Computed values

Formula	Case	Functional	Remark	Result
free-standing HfO2 slab (parent phase: monoclinic P21/c, orientation: (100), cation layers: 6)	relaxed in-plane lattice parameters, as-cut surface areas, clean surfaces	r2SCAN+rVV10	not checked against measurements	surface formation energy (mean of both faces) 2.20 J m⁻²; relative energy with the bulk monoclinic (P21/c) phase set to zero 622.4 meV per cation; vacuum-level difference ΔE_vac between the two sides (absolute value) 0.00 eV
free-standing ZrO2 slab (parent phase: monoclinic P21/c, orientation: (110), cation layers: 7)	no adsorbates	r2SCAN on r2SCAN+rVV10 geometries	not checked against measurements	surface formation energy (mean of both faces) 1.66 J m⁻²; relative energy with the bulk monoclinic (P21/c) phase set to zero 570.7 meV per cation; vacuum-level difference ΔE_vac between the two sides (absolute value) 0.07 eV
a free-standing (100) film of 6 cation layers cut from polar orthorhombic (Pca21) Hf0.5Zr0.5O2	polar axis c, Hf and Zr in alternate planes, with 1 HCl taken up on each face per 26 Å² cell	r2SCAN+rVV10	not checked against measurements	surface formation energy (mean of both faces, relative to the crystal and free HCl at 0 K) 0.77 J m⁻²; total energy referenced to the bulk monoclinic (P21/c) crystal and isolated HCl molecules at T = 0 K 244.1 meV per cation; E_rel of the parent crystal (reference: bulk monoclinic P21/c) 38.7 meV per cation; reaction energy per HCl taken up by the bare film (negative if exothermic) -1.750 eV
free-standing TiO2(001) thin film (rutile, P42/mnm, 10 cation layers)	+2% in-plane biaxial strain, unpassivated	PBEsol on r2SCAN+rVV10 geometries	not checked against measurements	surface formation energy (mean of both faces, relative to the equally strained crystal) 1.29 J m⁻²; vacuum-level difference ΔE_vac between the two sides (absolute value) 0.03 eV